| Crystal | Symmetry | Case | expt. | Method | Remark | Result |
|---|---|---|---|---|---|---|
| L10 NiCu | No. 123 | +1% strain along [110], no Poisson relaxation | - | optB88-vdW | - | mean Fermi velocity 2.739 10⁵ m/s; energy relative to the unstrained cell 0.924 meV/atom; uniaxial stress, positive in tension 2.296 GPa |
| Ti3B2Si | P63/mmc | - | - | PET-MAD-S 1.6 (machine-learned potential) | - | volume 13.1 Å³ per atom |
| trigonal SbGaAlP3 | No. 156 | - | - | PET-OMat-S (machine-learned potential) | - | elastic constant C11 97.49 GPa; elastic constant C12 42.03 GPa; elastic constant C13 24.73 GPa; elastic constant C33 88.13 GPa; elastic constant C44 -15.78 GPa |
| trigonal BiSbCl3I3 | No. 143 | - | - | RPBE+D3 | - | hole mass (harmonic mean over directions) 1.865 m_e |
| Au2Ge | Fd-3m | on the lattice of Au2Pb | - | PBE | - | mean distance to the nearest neighbour 3.030 Å; mean distance from the Ge site to its 16 nearest neighbours 3.397 Å |
| trigonal SnPtS4 | No. 164 | +2% biaxial strain in (0001), no Poisson relaxation | - | GW (G₀W₀@PBE) | - | calculated smallest direct gap 1.904 eV |
| hexagonal NaSnN | No. 186 | -2% [0001] uniaxial strain | - | revPBE | - | calculated band gap 0.92 eV |
| CsCl-type TlI | No. 221 | - | - | LDA | doubtful: it includes the strain energy of another functional's geometry | energy relative to the Cmcm structure 20.28 meV/atom |
| rhombohedral PtAl3 | No. 166 | - | - | PET-OMat-S (machine-learned potential) | - | energy of formation -0.41 eV per atom |
| orthorhombic Ga2AlB2N5 | No. 44 | (001) biaxial strain, ε = -3.6% | - | HSE06@PBE | - | calculated band gap 3.88 eV |
| monoclinic Hf2S2SeTe | No. 8 | +1.5% shear deformation between [010] and [100] | - | r²SCAN+D3(BJ) | doubtful: the cells may differ in a second way, such as a distortion that only some of them made, so their differences needn't come from the stated change | mean distance to the nearest neighbour 2.603 Å; shortest distance from Te to its first shell of neighbours 2.808 Å; longest distance from Te to its first shell of neighbours 2.900 Å |
| trigonal Sn3V2S2Se8 | No. 156 | - | - | optB88-vdW | - | net moment 0.15 μB per atom |
| rhombohedral MgZnSn2O6 | No. 146 | at p = 6 GPa | - | r2SCAN | - | lattice constant a 5.239 Å; lattice constant c 13.87 Å; density 6.392 g/cm³; mean distance to the nearest neighbour 2.017 Å |
| Pb2ZrTaO6 | P4/mmm | - | - | r2SCAN | - | volume 13.9 Å³ per atom |
| tetragonal BaMg4 | No. 139 | constrained to the BaAl4 lattice | - | PBE | - | density of states within about 0.2 eV of the Fermi level 0.928 states/eV per atom |
| monoclinic TiNiGeSi | No. 6 | - | - | PET-OMat-S (machine-learned potential) | without LO-TO splitting | top optical phonon 367 cm⁻¹ |
| B20 CoSi | No. 198 | - | - | PW91 | - | calculated band gap 0.00 eV |
| rock-salt InP | - | - | bulk modulus 130 GPa (NaCl, high-pressure phase, extrapolated to zero pressure, ADXD) | GFN1-xTB (tight binding) | - | bulk modulus 100 GPa |
| monoclinic HfWO5 | No. 6 | - | - | PBE | - | volume 14.0 Å³ per atom |
| Ni3In2Sb2 | C2/m | -1.5% biaxial strain in the (001) plane | - | r2SCAN | - | lattice constant a 12.18 Å; lattice constant b 4.042 Å; lattice constant c 5.156 Å; density 8.681 g/cm³; mean distance to the nearest neighbour 2.535 Å; shortest distance from Ni to its first shell of neighbours 2.468 Å |
| tetragonal Ti5C2N3 | No. 139 | (110) biaxial strain, ε = -0.5% | - | GFN1-xTB (tight binding) | - | energy relative to the unstrained cell 0.540 meV/atom; mean in-plane stress, positive in tension -2.297 GPa |
| monoclinic PbFe2O4 | No. 9 | - | - | WC | - | largest spin moment on one atom 3.449 μB |
| B2 CuZr | - | - | - | MS2 | - | density of states within about 0.2 eV of the Fermi level 1.375 states/eV per atom |
| TiTaSi2 | P-6m2 | -2.4% biaxial strain in the (010) plane | - | PBEsol | - | density of states within about 0.2 eV of the Fermi level 0.520 states/eV per atom; mean Fermi velocity 5.424 10⁵ m/s |